DFT results

## clean Cu(110) surface after uptake of 11.2 H atoms/nm², lateral cell area of 0.72 nm²
r2SCAN+rVV10 results
remark: from a provisional projection
⟨ICOHP⟩ of intact Cu–Cu back bonds, before modification, surface Cu sites taking up 2 added H: -0.93 eV
post-modification mean ICOHP of surviving Cu-Cu back bonds at surface Cu bonded to 2 added H: -0.72 eV